Calculated properties

crystal & space group & system & method & remark & result \\
\hline
clean Ru(0001) surface & - & C atom (bonded to 3 H and C; one of 2 alike) of intact adsorbed tricarbonyl(2,3-dimethylbutadiene)ruthenium, coverage 0.99 × 10¹⁴ cm⁻² & r2SCAN+rVV10 & at best metastable, as a reacted form is lower & length of the shortest carbon–hydrogen bond 1.09 Å; longest C-H bond distance 1.10 Å; r(C-C) 1.50 Å; z coordinate relative to the highest non-hydrogen atom of the slab without adsorbate 4.8 Å \\
one H2O molecule on free-standing monolayer 1H-WSe2 with two Se vacancies, one in each face and as close as they can be & - & dissociated and chemisorbed & r2SCAN+rVV10 & one such state, which may not be the lowest & center-of-mass distance from the midplane of the sheet 0.77 Å; lateral distance of the center of mass from the defect center 0.01 Å; Bader charge of the molecule's atoms together -1.78 e; smallest separation between oxygen in the molecule and tungsten in the sheet 2.01 Å; smallest separation between hydrogen in the molecule and tungsten in the sheet 1.77 Å; longest O-H distance between the molecule's formerly bonded atoms 2.400 Å \\
bare (-111) surface of monoclinic HfO$_2$ & - & Hf atom (bonded to 4 N, and to 2 O of the surface) of intact adsorbed Hf(NMe2)4, coverage 0.76 × 10¹⁴ cm⁻² & r2SCAN+rVV10 & - & length of the shortest hafnium–nitrogen bond 2.05 Å; longest Hf-N bond distance 2.28 Å; shortest Hf(adsorbate)–O(surface) bond length 2.17 Å; longest Hf–O bond length to the surface 2.36 Å; z coordinate relative to the highest non-hydrogen atom of the slab without adsorbate 1.6 Å \\
alpha-Al2O3 & R-3c & N on O's site next to a vacancy of O, in its lowest form at each charge & DD-r2SCAN & the supercell may bias an open shell's anisotropy; not checked against measurements & lowest eigenvalue of the elastic dipole tensor in charge state 0 (positive for lattice expansion) 2.1 eV; middle principal value of the elastic dipole tensor P$_{ij}$ at q = 0 (positive = expands the crystal) 4.6 eV; elastic dipole tensor, max. principal value (q = 0, > 0 for expansion) 6.6 eV \\
Rh & Fm-3m & - & HSE06 hybrid DFT & not checked against measurements & Sharvin conductance per unit area through the (001) plane 2.13 ×10¹⁵ S/m²; Sharvin conductance per unit area through the (110) plane 2.10 ×10¹⁵ S/m²; Sharvin conductance per unit area through the (111) plane 1.98 ×10¹⁵ S/m²; direction-averaged specific Sharvin conductance 2.09 ×10¹⁵ S/m² \\
one Fe atom on free-standing graphene with a divacancy rebuilt as three pentagons and three heptagons & - & - & HSE06+rVV10 on r2SCAN+rVV10 geometries & the same calculation in r2SCAN+rVV10 missed its lab check & depth of the deepest binding site below the free-atom energy (positive if bound) 1.81 eV; ΔE$_{TS}$ for atom permeation, referenced to the gas-phase atom 1.46 eV; ΔE$_{min}$ (ref. adatom on pristine sheet) -1.67 eV; ΔE$_{TS}$ for passing through the sheet (ref. adatom on pristine sheet) 1.60 eV \\
gas-phase reaction Cd(NEt2)2 → CdH(NEt2) + EtN=CHMe & - & - & transition-state theory on CCSD(T)//PBE0-D3(BJ) & not checked against measurements & log10[k∞(200 °C)/s⁻¹] -6.6; log10[k∞(300 °C)/s⁻¹] -3.1; log10[k∞(400 °C)/s⁻¹] -0.7 \\
transition state of the second step of aqueous silicon–nitrogen bond cleavage by H$_2$F$_3$⁻ in the silicon nitride model compound Si(OH)$_3$–N(SiH$_3$)$_2$ & - & 3 further explicit waters, etchant at 1 mol/L, associative path; at this point: H transfer & ωB97M-V/SMD//B3LYP-D4 & - & Si–N(leaving group) Wiberg bond index 0.58; IAO partial charge of the central Si 1.86 e; IAO atomic charge on the departing N atom -1.23 e \\
Ti$_5$Si$_3$(0001) slab with one Ru atom substituted at the Ti site 1.1 Å below its Si/Ti-terminated surface & - & - & rev-vdW-DF2 & - & height of Ru relative to the top atomic plane of the clean surface -1.28 Å; Ru off-centering distance 0.15 Å; r(Ru–nearest Si) 2.45 Å; r(Ru–nearest Ti) 2.53 Å; Bader charge of the ruthenium atom -0.89 e; maximal displacement magnitude among host atoms 0.22 Å \\
perovskite-phase BaTiO$_3$ & - & T = 0 K, single domain, constant-strain conditions, stress-free R3m geometry, pseudo-cubic c ≥ b ≥ a & r2SCAN+rVV10 with PBEsol's Born charges and ε∞ & this method missed its lab check; the cell is polar, so this may be a frozen ferroelectric's response & a-axis static dielectric constant 49.2; static κ along the b axis 49.2; static permittivity parallel to the c axis 48.3 \\
tantalum & Im-3m & O interstitial, lowest-energy site, O coordinated by 6 Ta & r2SCAN meta-GGA & - & net Bader charge of oxygen -1.40 e; volume of the O atom's Bader basin 8.7 Å3 \\
amorphous SiO2 with 4.1 OH per nm² & - & etch step (*O)3Si(OH) + H2O(g) + NH3(g) → (*O)2Si(OH)2 + *OH + NH3(g) (H2O breaking the Si-O back bond, with NH3 as the proton's relay), at the Si that starts bonded to O at 1.59, O at 1.62, O at 1.64 and O at 1.65 Å, whose 1.62 Å bond breaks, 1.45 nm² cell & r2SCAN+rVV10 & one patch of a glass that a learned potential made; one site of one small amorphous model; the surface is metastable, as it has a lower form & newly formed Si–O bond distance in the product state 1.61 Å; newly formed O–H bond distance in the product state 0.97 Å \\
the reaction 5 [AlH(CH3)2]2(g) + TiI4(g) → TiAl2(s) + 4 Al(CH3)3(g) + 4 Al(CH3)2I(g) + 5 H2(g) & - & - & optB88-vdW//rev-vdW-DF2 & this method missed its lab check, putting depositions too far uphill & electronic reaction energy ΔE$_r$ 2.73 eV; ΔG at 200 °C with each gas at 1 bar -2.48 eV; ΔG at 300 °C with each gas at 1 bar -3.48 eV; ΔG at 400 °C with each gas at 1 bar -4.48 eV \\
indium gallium zinc oxide & R3m & Au substitutional on Zn & DD-RSH-CAM & spin-orbit coupling matters here, and is left out; less sure for a partly filled d or f shell; the host's gap may be too wide; this method missed its lab check & ε(+2/+1) − E$_v$ 1.45 eV; E$_c$ − ε(+2/+1) 3.02 eV; ε(+1/0) − E$_v$ 2.79 eV; E$_c$ − ε(+1/0) 1.68 eV; ε(0/-1) − E$_v$ 3.49 eV; E$_c$ − ε(0/-1) 0.98 eV \\
dissociation of adsorbed HN(CH$_3$)$_2$ into adsorbed CH$_3$NHCH$_2$ and H on Ni(111) & - & - & RPBE//rev-vdW-DF2 & - & activation barrier relative to the adsorbed reactant 1.05 eV; E$_a$,app (from the gas-phase reactant) 0.76 eV \\
S on Mo's site in free-standing monolayer MoS2 (2H) under 2% biaxial compression & - & - & r2SCAN+rVV10+SOC & such values missed their lab check & ε(+1/0) − E$_v$ 0.01 eV; E$_c$ − ε(+1/0) 1.91 eV; defect level ε(+1/0) with respect to the vacuum level -6.02 eV; ε(0/-1) − E$_v$ 1.27 eV; E$_c$ − ε(0/-1) 0.65 eV; defect level ε(0/-1) with respect to the vacuum level -4.76 eV \\
anion dissociation (GeH$_3$Cl⁻ → GeH$_2$Cl⁻ + H, gas phase) & - & - & ωB97M-V//ωB97X-D3(BJ) & not checked against measurements & 0 K dissociation energy 1.31 eV \\
BPSG with an atomic ratio B:P:Si = 3:2:14 (modeled as Si$_{28}$B$_6$P$_4$O$_{75}$) & - & one Xe atom, at the bottleneck of one cell, ring of 7 Si, 1 B and 8 O atoms, centered 1.62 Å from the nearest atom of the unperturbed glass, shortest contact Xe–B 2.68 Å & r2SCAN on r2SCAN+rVV10 geometries & not checked against measurements; the glass is a bond-switching model & permeation energy barrier ΔE$_{perm}$ (top of the easiest pathway through the glass, with the free gas as zero) 3.37 eV; migration barrier from the lowest-energy site to the highest saddle point on the most favorable path through the glass 3.27 eV \\
polar orthorhombic (Pca21) HfO$_2$ with Dy on 12.5% of the cation sites and compensating vacancies on 3.12% of the O sites & - & zero pressure, single Hf$_{28}$Dy$_4$O$_{62}$ SQS realization, uniform (no nucleation or domain walls) switching through the tetragonal phase & r2SCAN+rVV10 & 4f levels left out & volume per cation at the transition state 33.78 Å3; theoretical E$_g$ (at the transition state) 4.48 eV \\
clean (100) surface of silicon with p(2×2) ordering of buckled dimers & - & Br atom (in Br3Ti; bonded to Ti, and to Si of the surface; one of 2 alike) of reacted TiBr4 (split into Br3Ti (on Si) and Br (on Si)), coverage 0.85 × 10¹⁴ cm⁻² & r2SCAN+rVV10 & other products may be lower & bond distance R(Br–Ti) 2.63 Å; Br(adsorbate)-Si(surface) bond distance 2.37 Å; z coordinate relative to the highest non-hydrogen atom of the slab without adsorbate 1.6 Å \\
clean Si(001)-2×1, with its top layer of Ge & - & reaction SiH3CH3(g) → SiH2CH3* + H* (dissociative adsorption) at the two atoms of one dimer (bare Ge and bare Ge), 2.36 nm² cell & r2SCAN+rVV10 & this method missed its lab check on barriers & activation energy from the adsorbed state 0.61 eV; transition state energy with respect to the isolated reactants 0.09 eV; reverse activation barrier E$_a$(rev) 1.76 eV; overall energy barrier (largest rise from any state to a later one) 0.61 eV \\
Ti_Ta substitutional defect in amorphous Ta$_{75}$Si$_{25}$ & - & site-averaged & RPBE on r2SCAN geometries & not checked against measurements; a learned potential made the glass; sites were chosen for an easy hop of the host's atom & impurity–vacancy binding energy with a neighboring V_Ta (positive values mean attraction) 0.06 eV; migration energy for exchange with a neighbouring Ta vacancy 0.33 eV; difference in vacancy-mediated diffusion activation energy from Ta self-diffusion, taken as barrier difference less vacancy binding energy -0.20 eV \\
gaseous RhF2(OH) & - & name: difluoro(hydroxo)rhodium & ωB97M-V//ωB97X-D3(BJ) & not checked against measurements & IE_v 11.01 eV; EA_vert 2.63 eV; EA_ad 3.24 eV; negative-ion vertical detachment energy 3.65 eV \\
(111) surface of copper, initially bare, with 4.6 fluorine atoms added per square nanometer & - & recoil ejection of CuF from the surface, kick along the outward normal to the group CuF as a whole with ligands that it shared with its neighbours, which has 9 Cu-Cu and 2 F-Cu bonds to the surface and whose Cu lies 1.45 Å below the highest atom, 0.66 nm² cell at 0 K & PBEsol on r2SCAN geometries & the same calculation in r2SCAN missed its lab check on differences between elements' cohesive energies & energy to remove a neutral CuF fragment to infinity without any relaxation 5.30 eV \\
tantalum(V) nitride & Cmcm & C interstitial & r2SCAN meta-GGA & - & nearest-neighbour C–N distance, charge state +4 1.35 Å; nearest-neighbour C–N distance, charge state +2 1.35 Å \\
GaCl(OSiH$_3$) + Cl channel of gas-phase GaCl$_2$(OSiH$_3$) dissociation & - & - & ωB97M-V//ωB97X-D3(BJ) & not checked against measurements & D_0 4.17 eV \\
Mg-doped wurtzite ZnO (50% of cations replaced), dopants in full columns along [0001] & - & Zn$_{24}$Mg$_{24}$O$_{48}$ cell relaxed to zero stress, spatially uniform P reversal passing through the layered hexagonal configuration & r2SCAN+rVV10 & not checked against measurements & activation barrier for ferroelectric switching 37.6 meV per formula unit; ΔE(reversed − initial), same dopant site occupancy 0.0 meV per formula unit \\
gaseous Mo(OMe)3 & - & name: trimethoxomolybdenum & binary-encounter-Bethe (BEB) theory on Hartree-Fock orbitals with an ωB97M-V threshold & not checked against measurements; Hartree-Fock's electronic state may differ from DFT's & σ$_{ion}$ (total, electron impact, 8 eV) 0.0241 Å²; σ$_{ion}$ (total, electron impact, 10 eV) 0.220 Å²; σ$_{ion}$ (total, electron impact, 12 eV) 0.572 Å²; σ$_{ion}$ (total, electron impact, 15 eV) 1.99 Å²; σ$_{ion}$ (total, electron impact, 20 eV) 5.21 Å²; σ$_{ion}$ (total, electron impact, 30 eV) 10.6 Å² \\
trigonal lithium niobate & - & Cr substitutional on Li & HSE06 hybrid DFT & less sure for a partly filled d or f shell; an unsure finite-size correction; the host's gap is unsure; this method missed its lab check & ε(+5/+4) − E$_v$ 0.81 eV; E$_c$ − ε(+5/+4) 4.42 eV \\
amorphous Ga$_2$O$_3$ (a-Ga$_2$O$_3$) & - & O atom (bonded to 3 Ga; 3.30 Å from the defect) at interstitial H (charge +1; as a hydroxyl; nearest metals Ga at 2.5 Å, Ga at 2.6 Å, Ga at 2.6 Å, Ga at 3.2 Å and Ga at 3.3 Å) & r2SCAN meta-GGA & not checked against measurements; a learned potential made the glass; without the cell's charged background, about 0.2 eV higher per unit of positive charge; with the core hole its sign may differ & O 1s binding energy shift without final-state effects, relative to the O average in the defect-free film 0.07 eV; O 1s binding energy shift without final-state effects, relative to the same atom in the absence of the defect -0.02 eV \\
Me3SiCl on pristine AlN(10-10) & - & molecular adsorption, coverage 1.08 nm⁻² & r2SCAN+rVV10 & not checked against measurements; at best metastable, as a reacted form is lower in r2SCAN+rVV10 & adsorption energy E$_{ads}$ (negative = exothermic) -1.05 eV \\
gas-phase dissociative electron attachment e⁻ + PMe3 → PMe2⁻ + CH3 & - & - & PBE0-D3(BJ)//ωB97X-D3(BJ) & not checked against measurements & minimum energy thermochemically required for the reaction at 0 K 2.55 eV \\